First-principles data

H hopping along Si⁰-Si²⁺-CH2(for O) at a Si(110)/SiO2 interface, model H (entry 20: Si-Si 2.40 Å, Si-O-Si 129°) at +3.0% strain by hybrid DFT (HSE06) → energy after the jump minus energy before 0.382 eV, hopping barrier 1.62 eV
Si hopping along Si³⁺-O-Si⁴⁺ at a Si(001)/SiO2 interface, model A (across 28: Si-O-Si 167°) at +8.0% strain by PET-MAD (a learned potential) → energy after the jump minus energy before 3.26 eV, hopping barrier 3.26 eV
S hopping along Si⁰-Si²⁺-O at a Si(001)/SiO2 interface, model A (entry 55: Si-Si 2.37 Å, Si-O-Si 148°) by PET-MAD (a learned potential) → energy after the jump minus energy before 2.60 eV, hopping barrier 3.71 eV
N jump across Si(II)-O-Si(IV) bridge no. 21 (bond angle 150°) in model B of the SiO2/Si(001) interface by PET-MAD (a learned potential) → energy after the jump minus energy before -0.140 eV, hopping barrier 0.145 eV
Ge migrating via a Si⁴⁺-N-Si⁴⁺ linkage, with N on the O site, in model G of the amorphous SiO2 network (across linkage 21, Si-O-Si 130°) by HSE06 (VASP, on relaxed structures) → energy after the jump minus energy before -2.04 eV, hopping barrier 0.214 eV
Si(001)/SiO2 interface model A at -6.0% strain with C migrating along NH-Sn-NH around site 4 (NH substituted for both O atoms and Sn for Si⁴⁺, Si-O-Si angles 126° and 162°) by PET-MAD (a learned potential) → energy after the jump minus energy before 1.45 eV, hopping barrier 2.71 eV
As diffusion hop via O-Ge-O, with Ge on the Si⁴⁺ site, in SiO2/Si(001) interface model A (around site 28, ∠Si-O-Si = 148° and 148°) by PET-MAD (a learned potential) → energy after the jump minus energy before 0.114 eV, hopping barrier 0.962 eV
Na migration along the Si⁰-Si³⁺-O path at a rough Si(001)/SiO2 interface (entry 12, Si-Si bond length 2.27 Å, Si-O-Si angle 135°) by PET-MAD (a learned potential) → energy after the jump minus energy before -1.45 eV, hopping barrier 1.97 eV
Tl diffusion via the O–Si⁴⁺–O path around site 9 (∠Si–O–Si = 134° and 138°) in Si(001)/SiO2 interface model A at a strain of +1.5% by PET-MAD (a learned potential) → energy after the jump minus energy before 2.82 eV, hopping barrier 3.20 eV
O hopping along Si²⁺-O-Si⁴⁺ at a Si(001)/SiO2 interface, model A (across 29: Si-O-Si 171°) at +7.5% strain by PET-MAD (a learned potential) → energy after the jump minus energy before -0.000122 eV, hopping barrier 0.491 eV
Si hopping along Si¹⁺-O-C(for Si⁴⁺) at a Si(110)/SiO2 interface, model A (across 28: Si-O-Si 150°) by PET-MAD (a learned potential) → energy after the jump minus energy before -0.0989 eV, hopping barrier 1.55 eV
oxygen jump along the NH-Si⁴⁺-SiH2 linkage in model B of the interface between (001) silicon and SiO2 (NH and SiH2 each in place of oxygen, around site 23, Si-O-Si bond angles of 151° and 169°) by r²SCAN (VASP, on a learned potential's structure) → energy after the jump minus energy before -4.15 eV, hopping barrier 0.986 eV
Ge migrating along the Si⁴⁺-O-Si⁴⁺ bridge in amorphous SiO2 (model G, site 16, Si-O-Si bond angle 127°) by PET-MAD (a learned potential) → energy after the jump minus energy before 0.637 eV, hopping barrier 0.752 eV
platinum migrating across the O–Si(IV)–O unit around site 79 in SiO2 glass (model A, 137° and 138° Si–O–Si bridges) by PET-MAD (a learned potential) → energy after the jump minus energy before 0.167 eV, hopping barrier 1.15 eV
arsenic diffusing via Si⁰–Si³⁺–O at the SiO2/Si(001) interface (model A, entry 5, Si–Si bond length 2.33 Å, Si–O–Si bond angle 131°) by PET-MAD (a learned potential) → energy after the jump minus energy before 2.73 eV, hopping barrier 2.74 eV
Ge hopping along C(for Si⁰)-C(for Si¹⁺)-NH(for O) at a Si(110)/SiO2 interface, model A (entry 46: Si-Si 2.36 Å, Si-O-Si 146°) at +1.4% strain by PET-MAD (a learned potential) → energy after the jump minus energy before 1.24 eV, hopping barrier 1.67 eV